Calculated properties

Q: What does rev-vdW-DF2 give for Zn incorporated on the Co sublattice (Zn_Co) in Heusler Co₂FeGe (space group Fm-3m) (1-in-16 replacement)?
A: The mean density of states in a window of roughly ±0.4 eV centred on EF is 1.132 states/eV per atom, the total magnetic moment per cell is 42.07 μB and the largest on-site spin moment is 2.792 μB.

Task: estimate the vdW-DF2 result for Ta incorporated on the Ti sublattice (Ta_Ti) (site 1 of 7) in Nb₃Ti₁₃ (space group Amm2) (1-in-26 replacement).
Answer: mean density of states in a window of roughly ±0.4 eV centred on EF 1.467 states/eV per atom